A neutral Se-site vacancy in NbSnS2Se2 [#164] (24-atom cell) was studied in r2SCAN+D3(BJ), where its density of electronic states g(E) within roughly 0.4 eV on either side of the Fermi level equals 0.237 states/eV per atom.
Within GGA-PBEsol, Ir2Co5 [R-3m] is found to have a density of electronic states g(E) within roughly 0.4 eV on either side of the Fermi level of 1.290 states/eV per atom, a spin polarization around the Fermi energy of -29.85 % and a maximum site-projected spin moment of 1.756 Bohr magnetons.
Within HSE, neutral Zn on the Ga site in TiRh4Zn2Ga [#123] (32-atom cell) is found to have a density of electronic states g(E) within roughly 0.4 eV on either side of the Fermi level of 0.209 states/eV per atom.
Within GGA-PBEsol, a neutral Ta-site vacancy in TaRu3 [#12] (32-atom cell) is found to have a density of electronic states g(E) within roughly 0.4 eV on either side of the Fermi level of 1.128 states/eV per atom.
Within r²SCAN, neutral Fe on the Pt site (site 1 of 2) in Fe2Pt3 [#43] (30-atom cell) is found to have a density of electronic states g(E) within roughly 0.4 eV on either side of the Fermi level of 0.662 states/eV per atom, a spin polarization around the Fermi energy of -52.97 %, a total spin magnetic moment of the cell of 48.63 Bohr magnetons and a maximum site-projected spin moment of 3.402 Bohr magnetons.
Within HSE, Au at the Fe position (12-fold site) in Fe5Al8 [#217] (1 in 10) is found to have a density of electronic states g(E) within roughly 0.4 eV on either side of the Fermi level of 0.301 states/eV per atom, a spin polarization around the Fermi energy of -15.49 %, a total spin magnetic moment of the cell of 19.17 Bohr magnetons and a maximum site-projected spin moment of 2.821 Bohr magnetons.
A neutral Si-site vacancy in Mo2CSi [#187] (36-atom cell) was studied in DFT-LDA, where its density of electronic states g(E) within roughly 0.4 eV on either side of the Fermi level equals 0.558 states/eV per atom.
Within HISS, a neutral As-site vacancy in Y3AsTe2 [#164] (54-atom cell) is found to have a density of electronic states g(E) within roughly 0.4 eV on either side of the Fermi level of 0.412 states/eV per atom.